Calculated properties

Within WC, In₆Au₂AgNi₃ (space group No. 148) ((0001) plane strained biaxially by +4.5%) is found to have a density of electronic states g(E) within roughly 0.4 eV on either side of the Fermi level of 0.495 states/eV per atom. Pd9CdIn2 (space group P-3m1) was studied in r2SCAN+rVV10, where its density of electronic states g(E) within roughly 0.4 eV on either side of the Fermi level equals 0.775 states/eV per atom. OsNb₁₁ (space group No. 71) (under an applied pressure of 12 GPa) was studied in optPBE-vdW, where its density of electronic states g(E) within roughly 0.4 eV on either side of the Fermi level equals 1.053 states/eV per atom. Sc2HfInC (space group P4/mmm) was studied in HSE06, where its density of electronic states g(E) within roughly 0.4 eV on either side of the Fermi level equals 0.329 states/eV per atom. Within PBEsol, Pt₆HfSi₄ (space group No. 187) is found to have a density of electronic states g(E) within roughly 0.4 eV on either side of the Fermi level of 0.319 states/eV per atom, a modulus of rigidity (Hill average) of 49.27 GPa, a modulus of elasticity (Hill average) of 137.4 GPa, a C11 of 275.2 GPa, a C12 of 184.5 GPa and a C13 of 184.8 GPa. Within HSE12, YLaMg (space group No. 107) ([110], [001] shear strain component = +2.25%) is found to have a density of electronic states g(E) within roughly 0.4 eV on either side of the Fermi level of 0.910 states/eV per atom, a strain energy of 1.644 meV atom⁻¹ and a σ_shear of 0.753 GPa. Ti₂C (space group No. 164) was studied in PBEsol, where its density of electronic states g(E) within roughly 0.4 eV on either side of the Fermi level equals 0.847 states/eV per atom and its ω_max(Γ) of the simulation cell equals 666.2 cm⁻¹. NbHfZr₂Se₈ (space group No. 12) ((100) plane strained biaxially by +2%) was studied in r2SCAN, where its density of electronic states g(E) within roughly 0.4 eV on either side of the Fermi level equals 0.353 states/eV per atom. Within HSE06+D3(BJ), Pt3STeSe4 (space group P1) (remark: doubtful: it relaxed to a cell whose proportions differ from the given one's by over 8%) is found to have a density of electronic states g(E) within roughly 0.4 eV on either side of the Fermi level of 0.185 states/eV per atom and a mixing energy relative to Pt₃SSe₅ and Pt₃STe₅ in the R3 structure of 7.801 meV atom⁻¹. Within r2SCAN, Ga₂Zn₄Eu₅Ca (space group No. 139) is found to have a density of electronic states g(E) within roughly 0.4 eV on either side of the Fermi level of 1.930 states/eV per atom, a spin polarization near EF of 70.30 %, a modulus of rigidity (Hill average) of 23.00 GPa, a modulus of elasticity (Hill average) of 57.33 GPa, an ω_max(Γ) of the simulation cell of 164.6 cm⁻¹ and a maximum site-projected spin moment of 6.948 μB. Within r2SCAN+D3(BJ)-ATM, ZrHf₂Te₅Se (space group No. 8) is found to have a density of electronic states g(E) within roughly 0.4 eV on either side of the Fermi level of 0.203 states/eV per atom. AgPd₃Zr₂ (space group No. 99) was studied in AM05, where its density of electronic states g(E) within roughly 0.4 eV on either side of the Fermi level equals 0.449 states/eV per atom.